{"compound": "Sr4MgFe3O12", "space_group": "No. 229", "method": "r2SCAN+U", "logarithmic volume derivative of the magnetic moment": 0.69, "hydrostatic bulk modulus [GPa]": 140}
{"compound": "NaInP2S6", "space_group": "No. 43", "method": "r2SCAN+rVV10", "electron m* (∥ c) [mₑ]": 0.48, "a-axis electron effective mass [mₑ]": 2.3, "effective electron mass in the b direction [mₑ]": 4.8}
{"compound": "barium hexafluorophosphate", "space_group": "No. 115", "method": "r2SCAN+rVV10", "valence-band separation E_v1 − E_v2 [eV]": 0.00}
{"compound": "FrNiTiOF5", "space_group": "No. 74", "method": "r2SCAN+U", "EFG tensor eigenvalue V_zz for Fr [×10²¹ V/m²]": 3.65, "Fr quadrupolar asymmetry parameter η_Q": 0.10, "EFG tensor eigenvalue V_zz for Ni [×10²¹ V/m²]": -3.30, "Ni quadrupolar asymmetry parameter η_Q": 0.08, "absolute value of the nuclear quadrupole coupling constant of nickel [MHz]": 12.9, "highest NQR transition frequency for Ni [MHz]": 6.48}
{"compound": "LiCuInF6", "space_group": "No. 102", "method": "r2SCAN", "average volume per atom [A^3/atom]": 11.7}
{"compound": "Co2PdTe4", "space_group": "No. 227", "method": "r2SCAN", "formation energy from the elements [eV/atom]": -0.22}
{"compound": "SrPb2Br6", "space_group": "No. 166", "method": "r2SCAN+rVV10 shifted to the HSE06 gap", "photon energy hν at the 1 per micron onset of direct absorption [eV]": 3.89, "calculated excess of the optical onset over the energy gap [eV]": 0.55, "photon energy hν at the 10 per micron onset of direct absorption [eV]": 4.52, "direct contribution to the absorption coefficient at 589 nm [per μm]": 0.00, "photovoltaic efficiency limit of a 0.5 μm film from direct optical transitions [%]": 0.5}
{"compound": "Ca2Mg2GeSi", "space_group": "No. 187", "method": "r2SCAN", "⟨V_Bader⟩(Ca) [Å^3]": 15.0, "⟨V_Bader⟩(Mg) [Å^3]": 8.2, "⟨V_Bader⟩(Ge) [Å^3]": 46.1, "⟨V_Bader⟩(Si) [Å^3]": 46.2}